We ran DFT-r2SCAN on Y2Se3 (C2/m) and found that its bulk modulus is 44 GPa.
When Ge₂PbPt₃Ti₃ (#119) is calculated with PET-OMAD-S (machine-learned potential), the bulk modulus is 147 GPa.
When AlB3N3P (R3m) is calculated with GFN1-xTB (tight binding), the bulk modulus is 207 GPa.
We ran HISS on AsLa₂Te (#123) and found that its bulk modulus is 68 GPa.
When MgOSc₂ (#166) is calculated with DFT-HSE06, the bulk modulus is 82 GPa.
When AlLi₂Se₄Tl (#82) is calculated with PET-OMAD-S (machine-learned potential), the bulk modulus is 34 GPa.
When half-Heusler PtSbSc is calculated with PET-OMAD-S (machine-learned potential), the bulk modulus is 110 GPa.
When Mg2PtZn (P63/mmc) is calculated with SevenNet-0 (machine-learned potential), the bulk modulus is 88 GPa.
We ran PET-OMat-S (machine-learned potential) on C₃Hf₂NV₂ (#47) and found that its bulk modulus is 246 GPa.
We ran PET-OMAD-S (machine-learned potential) on C₃HfTaW (#44) and found that its bulk modulus is 295 GPa.
When As₄Ga₄HgS (#160) is calculated with MACE-MPA-0 (machine-learned potential), the bulk modulus is 59 GPa.
When NaCl-type hafnium(IV) carbide is calculated with DFT-r2SCAN, the bulk modulus is 253 GPa. In the lab, it shows a bulk modulus of 241 GPa (298 K).
We ran DFT-PBEsol on HfO₃Zr₂ (#190) and found that its bulk modulus is 220 GPa.
When Cr2Mn3Al (P4/mmm) is calculated with DFT-HSE06, the bulk modulus is 262 GPa.
When Ba₂Cl₂FH (#115) is calculated with PET-MAD-S 1.6+D3(BJ) (machine-learned potential), the bulk modulus is 42 GPa.
We ran MACE-MPA-0 (machine-learned potential) on AgAl₂ITe₃ (#8) and found that its bulk modulus is 23 GPa.